Q: What does LAK give for monoclinic WMo3N2 in Cm (biaxial ε∥ = -4.5%, (001) plane)?
A: The calculated band gap is 0.00 eV.

Task: estimate the GW (G0W0@PBE) result for tetragonal NaBiF2Br2 in P4mm.
Answer: calculated band gap 3.02 eV

Task: estimate the r²SCAN+rVV10 result for trigonal Cr3RuCN3 in P3m1.
Answer: calculated band gap 0.00 eV

Q: What does HSE06@PBE give for orthorhombic Ga2AlPAs2 in Imm2?
A: The calculated band gap is 1.73 eV.